r2SCAN+rVV10 predicts that an F atom (in F3Si; bonded to Si; one of 2 alike) of reacted SiF4 (split into F3Si (on Hf and O) and F (on Hf)) on fluorinated (001)-oriented m-HfO2 slab with 7.6 bridge-bonded F atoms per nm² (coverage 0.95 per nm²) (remark: one of several forms of this termination; the surface is metastable, as it has a lower form; other products may be lower) has a bond length F-Si of 1.56 Å and a height above the adsorbate-free surface's top heavy atom of 2.1 Å.
r2SCAN+rVV10 predicts that a surface F atom (bonded to Si, and to Hf of the adsorbate; level with the adsorbate-free surface's top heavy atom) beside intact adsorbed HfBr4 on β-Si3N4(0001) slab with 6.0 F and 6.0 NH per nm² on its surface (coverage 0.67 per nm²) has a bond length F-Si of 1.63 Å and a bond length F-Hf (to the adsorbate) of 2.48 Å.
r2SCAN+rVV10 gives an F atom (bonded to Si, and to Mo of the surface) of intact adsorbed SiMe3F on pristine molybdenum (110) substrate (coverage 0.89 per nm²) (remark: at best metastable, as a reacted form is lower) a bond length F-Si of 1.65 Å, a bond length F-Mo (to the surface) of 2.33 Å and a height above the adsorbate-free surface's top heavy atom of 2.4 Å.
RPBE at r2SCAN's lattice gives a pair made of an yttrium-for-hafnium substitution and a fluorine-for-oxygen substitution (Y(Hf)–F(O)) in zircon-type HfSiO4 (charge 0, Cs symmetry) a bond length F-Si (at the defect) of 1.662 Å.
r2SCAN+rVV10 predicts that an F atom (bonded to Si and Ti of the surface) of reacted SF4 (split into S (on Si and Ti), 3 × F (on Ti) and F (on Si and Ti)) on clean (001)-oriented C54 TiSi2 surface (coverage 0.64 per nm²) (remark: the thin slab distorts; the surface is metastable, as it has a lower form; other products may be lower) has a bond length F-Si (to the surface) of 1.75 Å, a bond length F-Ti (to the surface) of 2.29 Å and a height above the adsorbate-free surface's top heavy atom of 1.4 Å.